Calculated properties

* Tl4(OH)Cl3 [R3]: vdW-DF-cx formation energy -0.96 eV/atom
* rhombohedral Bi₂Au₃K₂Cs [R-3m, #166]: r²SCAN+rVV10 formation energy -0.44 eV/atom
* orthorhombic RhTi [Cmcm, #63]: DFT (r2SCAN) formation energy -0.81 eV/atom; vs experiment: RhTi (phase not stated): formation enthalpy -143 kJ/mol (calorimetry at 1400 K, high-temperature mixing calorimetry)
* LiCuF4 [I4/mcm]: DFT (r2SCAN) formation energy -2.10 eV/atom